DFT results

With DFT (PBEsol), we obtain for ordered Hf<sub>0.5</sub>Zr<sub>0.5</sub>H<sub>2</sub> (R-3m) a DOS near E<sub>F</sub> (about ±0.4 eV) of 0.291 states/eV per atom. Calculations on MnCoPt<sub>3</sub>Ni<sub>3</sub> (Pmmm) ((2,2) superlattice) with revPBE yield a DOS near E<sub>F</sub> (about ±0.4 eV) of 1.095 states/eV per atom, a spin polarisation near the Fermi level of -35.17 % and a largest atomic spin magnetic moment of 3.560 Bohr magnetons. Calculations on PdIrCo<sub>2</sub>Si<sub>4</sub> (Pm) ((1,1) superlattice) with DFT (PBEsol) yield a DOS near E<sub>F</sub> (about ±0.4 eV) of 0.373 states/eV per atom. Calculations on FeCoPt<sub>2</sub>B<sub>4</sub> (Pm) with vdW-DF-cx yield a DOS near E<sub>F</sub> (about ±0.4 eV) of 0.307 states/eV per atom. Calculations on TaWMo<sub>2</sub>As<sub>2</sub>P<sub>2</sub> (Pm) ((1,1) superlattice) with DFT (PBE) yield a DOS near E<sub>F</sub> (about ±0.4 eV) of 0.481 states/eV per atom. With DFT-LDA, we obtain for Li<sub>2</sub>Al<sub>3</sub>Ag<sub>3</sub> (Pmmn) ((2,2) superlattice) a DOS near E<sub>F</sub> (about ±0.4 eV) of 0.285 states/eV per atom. Calculations on HfZrTi2Ge4 (P2/m) (2 + 2 superlattice) with DFT (PBE) yield a DOS near E<sub>F</sub> (about ±0.4 eV) of 0.524 states/eV per atom. Calculations on Ca2PbSn5 (Pmmm) with DFT (PBEsol) yield a DOS near E<sub>F</sub> (about ±0.4 eV) of 0.426 states/eV per atom. Calculations on ordered Zr<sub>0.5</sub>Ti<sub>0.5</sub>MoN<sub>2</sub> (Pmm2) ((2,2) superlattice) with DFT (PBE) yield a DOS near E<sub>F</sub> (about ±0.4 eV) of 0.520 states/eV per atom. With DFT (r2SCAN), we obtain for ordered HfCo<sub>2</sub>Si<sub>0.5</sub>Ge<sub>0.5</sub> (P4/mmm) ((1,1) superlattice) a DOS near E<sub>F</sub> (about ±0.4 eV) of 0.678 states/eV per atom. With DFT (PBE), we obtain for FeCuNi2 (P2/m) a DOS near E<sub>F</sub> (about ±0.4 eV) of 1.022 states/eV per atom, a spin polarisation near the Fermi level of -60.47 % and a largest atomic spin magnetic moment of 2.753 Bohr magnetons. Calculations on Ag<sub>3</sub>Au<sub>3</sub>InSn (P-6m2) ((1,1) superlattice) with DFT (r2SCAN) (remark: doubtful: the average over energy may be far from the value at the Fermi level itself, and can even change the other way) yield a DOS near E<sub>F</sub> (about ±0.4 eV) of 0.281 states/eV per atom.